Calculated properties

rhombohedral La4Tl3 (space group R-3) by PET-MAD-S 1.6 (machine-learned potential) -> ΔE_f -0.50 eV per atom